First-principles data

formula, case, theory, remark, result
"H₂(a) → 2 H(a), TiN(100), N/Ti termination", -, rev-vdW-DF2, this method missed its lab check, activation barrier from the adsorbed reactant 0.89 eV; energy of the transition state relative to the gas-phase reactant 0.77 eV
"transfer of one hydrogen atom from SiH₄* to the surface, leaving SiH₃*, on Co/Si-terminated CoSi(100) at an initial coverage of 20.5 Co* per nm²", 1.17 nm² cell, rev-vdW-DF2, "this method missed its lab check on clean surfaces' barriers; it may split as it lands; the barrier may be too low, as DFT didn't follow the whole path", activation barrier from the adsorbed reactant 0.01 eV
SiI₂* → SiI* + I* on the Si-terminated TaSi₂(101̄2) surface, -, RPBE//rev-vdW-DF2, -, activation barrier from the adsorbed reactant 0.02 eV; energy of the transition state relative to the gas-phase reactant -1.32 eV
the reaction CH3CHCH2N(CH3)CH3* → CH3CHCHN(CH3)CH3* + H* on Ni/Si-terminated NiSi(111), -, RPBE//rev-vdW-DF2, "the barrier may be too low, as DFT didn't follow the whole path", activation barrier from the adsorbed reactant 1.03 eV
the reaction cyclo[C(CC)CCHCHCHCH]* → cyclo[CCCHCHCHCH]* + C2* on Mo(111), -, RPBE//rev-vdW-DF2, -, activation barrier from the adsorbed reactant 0.77 eV
SiCl₃OCH₃* → CH₃O* + SiCl₃* on Si-terminated NbSi₂(101̄2), -, r²SCAN+rVV10//rev-vdW-DF2, the same calculation in rev-vdW-DF2 missed its lab check; DFT didn't follow the whole path, activation barrier from the adsorbed reactant 0.46 eV; energy of the transition state relative to the gas-phase reactant -0.04 eV
reaction dmbd* → CH3C(CH2)C(CH2)CH2* + H* on Ru(10-15), "dmbd: 2,3-dimethylbutadiene", optB88-vdW//rev-vdW-DF2, the same calculation in rev-vdW-DF2 missed its lab check, activation barrier from the adsorbed reactant 0.65 eV; energy of the transition state relative to the gas-phase reactant -2.45 eV
the reaction CH3C(CH2)CH2* → tmm* + H* on Al-terminated RuAl(100), tmm: trimethylenemethane, r²SCAN+rVV10//rev-vdW-DF2, the same calculation in rev-vdW-DF2 missed its lab check, activation barrier from the adsorbed reactant 0.97 eV
the reaction CH3Cl* → CH3* + Cl* on Co(0001), -, RPBE//rev-vdW-DF2, "the reactant is unbound in this method, so this means little", activation barrier from the adsorbed reactant 0.53 eV
AlH(CH₃)₂Cl* → AlH(CH₃)₂* + Cl* on the Al-terminated Al₃Ti(110) surface, -, r²SCAN+rVV10//rev-vdW-DF2, the same calculation in rev-vdW-DF2 missed its lab check, activation barrier from the adsorbed reactant 0.22 eV
the reaction cyclo[CH2CH2CH2CHCHCH]* → chd* + H* on Si-terminated tetragonal MoSi2(112), "chd: 1,3-cyclohexadiene", optB88-vdW//rev-vdW-DF2, "the same calculation in rev-vdW-DF2 missed its lab check; the barrier may be too low, as DFT didn't follow the whole path", activation barrier from the adsorbed reactant 0.85 eV
surface reaction SiH₃Cl(ads) → SiH₂Cl(ads) + H(ads) on C49-TiSi₂(021) with Si termination (lattice parameters a < c < b), -, optB88-vdW//rev-vdW-DF2, the same calculation in rev-vdW-DF2 missed its lab check; the saddle has no imaginary mode on a rigid slab, activation barrier from the adsorbed reactant 0.19 eV; energy of the transition state relative to the gas-phase reactant -0.20 eV
reaction Al(acac)* → Al* + acac* on Al/Ir-terminated IrAl(110), acac: acetylacetonate, RPBE//rev-vdW-DF2, -, activation barrier from the adsorbed reactant 3.12 eV
the reaction SiH2F* → SiH2* + F* on Si-terminated MnP-type RhSi(011) (axes b < a < c), -, r²SCAN+rVV10//rev-vdW-DF2, the same calculation in rev-vdW-DF2 missed its lab check, activation barrier from the adsorbed reactant 0.24 eV
ring opening of cyclic C6* to a C6* chain on the Rh(211) surface, "chain-C6: a chain of bare carbon atoms, ring-C6: a ring of bare carbon atoms", rev-vdW-DF2, this method missed its lab check, activation barrier from the adsorbed reactant 0.70 eV
CH₃CHCH₂* dissociation to CH₃CHCH* + H* on the NiAl(110) surface exposing both Al and Ni, -, optB88-vdW//rev-vdW-DF2, the same calculation in rev-vdW-DF2 missed its lab check, activation barrier from the adsorbed reactant 0.89 eV; energy of the transition state relative to the gas-phase reactant 0.51 eV